formula, space group, case, functional, result
orthorhombic CrW3C2N2, Fmm2, -2.4% biaxial strain in the (001) plane, r²SCAN, "near-Fermi-level density of states (DOS, window half-width ≈ 0.2 eV) 0.357 states/eV per atom; strain energy Es 33.98 meV atom⁻¹; average in-plane stress (tensile positive) -24.09 GPa"
Hf4CN3, Cmmm, +1% biaxial strain in the (001) plane, r²SCAN, "near-Fermi-level density of states (DOS, window half-width ≈ 0.2 eV) 0.264 states/eV per atom"
rhombohedral TaMo, R-3m, at 6 GPa, GGA-PBE, "near-Fermi-level density of states (DOS, window half-width ≈ 0.2 eV) 0.885 states/eV per atom; ⟨vF⟩ 5.994 10⁵ m/s"
Ru2PtAgAl, I4mm, "+4.5% uniaxial strain along [110], other dimensions held", WC, "near-Fermi-level density of states (DOS, window half-width ≈ 0.2 eV) 1.220 states/eV per atom; uniaxial stress (tension positive) 12.62 GPa"
monoclinic LaYC2I2, Cm, "+3.6% biaxial strain in the (001) plane, other dimensions held", vdW-DF-cx, "near-Fermi-level density of states (DOS, window half-width ≈ 0.2 eV) 0.310 states/eV per atom; strain energy Es 18.18 meV atom⁻¹; average in-plane stress (tensile positive) 2.868 GPa"
hexagonal WVS4, P-6m2, -2% biaxial strain in the (0001) plane, SCAN, "near-Fermi-level density of states (DOS, window half-width ≈ 0.2 eV) 0.131 states/eV per atom; spin polarization ratio near the Fermi energy -48.55 %; highest spin magnetic moment among all atomic sites 0.939 μB"
SiC, P3m1, -, LDA, "near-Fermi-level density of states (DOS, window half-width ≈ 0.2 eV) 0.264 states/eV per atom"
monoclinic PdIr3Ge4, Pm, on the lattice of PdNi3Ge4, GGA-PBE, "near-Fermi-level density of states (DOS, window half-width ≈ 0.2 eV) 0.332 states/eV per atom"
Ru2Br3I3, Amm2, +1.2% biaxial strain in the (100) plane, PBE+D3(BJ), "near-Fermi-level density of states (DOS, window half-width ≈ 0.2 eV) 0.773 states/eV per atom; strain energy Es 0.757 meV atom⁻¹; average in-plane stress (tensile positive) 0.371 GPa"
orthorhombic HfTaTi2Si4, Pmm2, at 3 GPa, GGA-PBE, "near-Fermi-level density of states (DOS, window half-width ≈ 0.2 eV) 0.582 states/eV per atom"
tetragonal CaLi2Si2, I4/mmm, at 6 GPa, BLYP, "near-Fermi-level density of states (DOS, window half-width ≈ 0.2 eV) 0.281 states/eV per atom"
HgSnN2, R3m, +1.2% uniaxial strain along [11-20], GGA-PBEsol, "near-Fermi-level density of states (DOS, window half-width ≈ 0.2 eV) 0.242 states/eV per atom; ⟨vF⟩ 1.925 10⁵ m/s; strain energy Es 0.419 meV atom⁻¹; uniaxial stress (tension positive) 0.814 GPa"